| Compound | Space group | Method | Remark | Formation energy [eV/atom] |
|---|---|---|---|---|
| CuAu-I-type Ga₂AsSb | - | PET-MAD-S 1.6+D3(BJ) (machine-learned potential) | - | -0.3 |
| KBiHf2O6 | P4/mmm | LAK | doubtful: it includes the strain energy of another functional's geometry | -2.9 |
| Mn5FeSn2 | Amm2 | PET-OMat-S (machine-learned potential) | - | 0.1 |
| MoAg | Cmmm, orthorhombic | DFT-PBEsol | doubtful: it includes the strain energy of another functional's geometry | 0.5 |
| MgZn4O5 | R3m | DFT-PBE | - | -1.7 |
| MnRu₂Co | P3m1, trigonal | PET-OMat-S (machine-learned potential) | - | 0.1 |
| copper antimony ditelluride | R3m, rhombohedral | SevenNet-l3i5 (machine-learned potential) | - | 0.0 |
| W₄BTe | I4̄m2, tetragonal | DFT-PBEsol | doubtful: it includes the strain energy of another functional's geometry | 1.2 |
| Ga2Al2NP3 | Cm | PET-MAD-S 1.6 (machine-learned potential) | - | -0.6 |
| Zn2HfGeO6 | R3 | DFT-PBE | - | -2.0 |
| InGa₂Sb₃ | C222₁, orthorhombic | DFT-PBEsol | - | -0.1 |
| SbNb₂VO₁₀ | Pm, monoclinic | DFT-PBE | - | -2.2 |